Calculated properties

Q: What does scalar-relativistic MP2 give for the Ga–Bi pair (neutral atoms, isolated) (most stable electronic state found, E = 0 for the dissociated atoms) (remark: not checked against measurements)?
A: The interatomic potential at 0.8 Å is 570.9 eV, the interatomic potential at 0.9 Å is 349.1 eV and the interatomic potential at 1 Å is 214.6 eV.

Task: estimate the HSE result for hydrogen interstitial (H_i) in a-In-Ga-Zn-O with In:Ga:Zn = 1:2:1 (171-atom model no. 5, E_F = E_CBM, chemical potential from ½H₂) (remark: a learned potential made the glass; not checked against measurements).
Answer: formation energy of the most favorable site in the +1 charge state -0.61 eV and energy of formation at the most favourable site (charge -1, only the hydride included at -1) 0.09 eV

Task: estimate the RPBE//r²SCAN+rVV10 result for the removal of one surface atom as SiF(g) on Si(110) with one H on every top Si atom after H→F exchange of 0.8 per nm² (1.25 nm² supercell) (remark: not checked against measurements; an upper bound).
Answer: energy cost of removal at the easiest site found, with any ligands abstracted from the surface 4.68 eV

Q: What does r²SCAN+rVV10//rev-vdW-DF2 give for decomposition of surface-bound SiHOC(CH₃)(CHC(CH₃)(O)) to adsorbed acetylacetonate and adsorbed SiH on ruthenium (0001) (acac: acetylacetonate) (remark: not checked against measurements)?
A: The reaction energy for separately adsorbed reactants and products is -0.07 eV.

Task: estimate the ωB97M-V/C-PCM//B3LYP-D4 result for the splitting of Ge(OH)₃-OSi(OH)₃ (model cluster for the oxide of SiGe) at its Ge–O bond by HF together with H₃O⁺ in aqueous medium (3 additional explicit water molecules, 1 M preassociated etchant, associative pathway) (remark: this method missed its lab check).
Answer: free energy of the product complex with respect to the isolated reactants at 25 °C 26.9 kJ/mol

Q: What does LAK on r²SCAN geometries give for a 3C-SiC crystal (F-43m) with 3.0×10²¹ antimony atoms per cubic centimeter incorporated on 6.25% of its silicon sites (neutral dopants arranged periodically, fixed undoped r2SCAN cell, without spin-orbit interaction) (remark: not checked against measurements)?
A: The rigid-band E_F − E_CBM of the pure host at equal electron concentration is 0.940 eV and the DOS(E_F) of the pristine host under equivalent rigid-band electron doping is 5.6e+21 per eV per cm³.

Q: What does PBEsol ΔSCF on r²SCAN geometries give for a Ti atom (bonded to 3 N at 1.98 to 2.09 Å, 2 O at 2.17 to 2.18 Å and 1 Cl at 2.43 Å; bonded to the added Cl; in the electrode's outer plane that the polarization points away from) at Cl on O's site (1.6 Å into the orthorhombic Hf0.5Zr0.5O2 from the electrode's outer plane that the polarization points away from) in a stack of orthorhombic Hf0.5Zr0.5O2 between TiN(111) electrodes with 5.6 more O per nm² (remark: atoms' shifts narrowly missed their lab check; one small model of the interface; the oxide has a head-to-head domain wall)?
A: The Ti 2p BE shift vs. the same atom without the defect is -0.38 eV, the initial-state component of the Ti 2p CLS vs. the same atom in the defect-free cell is -0.49 eV and the final-state component of the Ti 2p CLS vs. the same atom in the defect-free cell is 0.11 eV.

Task: estimate the r²SCAN result for an O atom (bonded to 2 In and 2 Zn; 2.49 Å from the defect) at an O vacancy holding one H (charge -1; as H on metal; the missing O was bonded to 3 In and 1 Zn; nearest metals In at 1.9 Å, In at 2.2 Å, In at 2.2 Å, In at 2.4 Å and Zn at 2.9 Å) in amorphous multicomponent oxide with In, Ga and Zn cations in a mole ratio of 4:2:3 (remark: not checked against measurements; a learned potential made the glass; it may ionize in a larger cell; metals trap two of the electrons, and in HSE06 such forms are almost never as stable as charge +1; without the cell's charged background, about 0.2 eV higher per unit of positive charge; with the core hole its sign may differ).
Answer: initial-state O 1s core-level shift (CLS) from the mean O binding energy in the defect-free film -0.60 eV and initial-state O 1s core-level shift (CLS) from the same atom's binding energy in the pristine structure -0.09 eV